First-principles data

When an interstitial H atom in antimonselite (Sb₂Se₃) is calculated with r²SCAN+rVV10, the distance from the H atom to its nearest neighbour, Se (charge +1) is 1.49 Å and the distance from the H atom to its nearest neighbour, Sb (charge -1) is 1.78 Å.